Calculated properties

Compound  System  Theory  Remark  (+5/+4) charge transition level above the a-InGaZnO4 VBM [eV]  (+4/+3) charge transition level above the a-InGaZnO4 VBM [eV]
oxygen vacancy with adjacent nitrogen substitution (2 N for 2 O) close to the interface of amorphous SiO2 on amorphous InGaZnO4 (model 2)  6.6 Å into the amorphous InGaZnO4 from interface 1  hybrid DFT (HSE06)  one site in one model; a metastable level; the glass itself may hold the carrier; involves a charge at which two N have bonded as N2 or its anion; includes a wider rearrangement of the stack; an unsure charge correction; this method missed its lab check  2.31  2.44